crystal & space group & method & result \\
\hline
HfZrIr₂Sb₂ & #6 & r²SCAN + spin-orbit coupling & energy separation of the spin-split valence bands 8 meV; conduction-band spin splitting 0.00 meV \\
YBi₃S₆ & #11 & r²SCAN+rVV10 & bulk modulus B 48 GPa \\
Ba₂Ir₃InSn₄ & #115 & HSE06 & calculated energy band gap 0.00 eV \\
Ta₂NbW₂Mo₄ & #12 & r²SCAN & shortest W–W distance 2.70 Å; shortest Mo–Mo distance 2.72 Å; first-neighbor distance r(Nb–Mo) 2.76 Å; first-neighbor distance r(Ta–Mo) 2.76 Å \\
AgMnOS & P4/nmm & HSE06 & calculated energy band gap 0.00 eV \\
AgFe₂Mo₃O₁₂ & #2 & r²SCAN+U & Ag 4d orbital occupancy per atom 9.9; occupied Ag 4d band centre relative to the VBM -2.38 eV; Fe 3d orbital occupancy per atom 5.8; occupied Fe 3d band centre relative to the VBM -5.50 eV; Mo 4d orbital occupancy per atom 3.4; occupied Mo 4d band centre relative to the VBM -5.84 eV \\
La₂MnIr₄Ga₃ & #115 & r²SCAN & Mn quadrupolar coupling constant CQ (absolute value) 9.12 MHz; frequency of the uppermost Mn NQR line 2.74 MHz \\
Zr4PtGa3 & Pmm2 & r²SCAN & energy width ΔE of the hyperbolic window 0.00 eV; average interband dielectric loss factor ε″ over the 800–2500 nm band 42 \\
La₈Ti & #139 & r²SCAN & shortest La–La distance 3.53 Å; first-neighbor distance r(La–Ti) 3.57 Å \\
Hf₄FeCo₃ & #139 & r²SCAN & single-crystal elastic constant C11 262 GPa; single-crystal elastic constant C12 108 GPa; single-crystal elastic constant C13 91.4 GPa; single-crystal elastic constant C33 278 GPa; single-crystal elastic constant C44 78.4 GPa; single-crystal elastic constant C66 93.9 GPa \\
BaCr₂As₂ & #139 & r²SCAN & As 4p orbital occupancy per atom 4.2; DOS-weighted average of E − EF over occupied As 4p states -2.99 eV \\
FeGa2Se4 & I-4 & r²SCAN & single-crystal elastic constant C11 50.1 GPa; single-crystal elastic constant C12 38.6 GPa; single-crystal elastic constant C13 33.6 GPa; single-crystal elastic constant C33 60.0 GPa; single-crystal elastic constant C44 33.8 GPa; single-crystal elastic constant C66 28.8 GPa \\